WC-type niobium nitride (P-6m2, No. 187), v_Nb^0 center, supercell of 36 atoms by GGA-PBEsol => density of states within about 0.4 eV of the Fermi level 0.231 states/eV per atom
IrPd (P4/mmm) by DFT-LDA => density of states within about 0.4 eV of the Fermi level 1.383 states/eV per atom, Drude plasma energy (mean over directions) 7.455 eV, Drude plasma energy (in the basal plane) 7.560 eV, Drude plasma energy (along c) 7.241 eV, resistivity times mean free path, ρλ (mean over directions) 4.955 10⁻¹⁶ Ω m², resistivity times mean free path, ρλ (in the basal plane) 5.001 10⁻¹⁶ Ω m²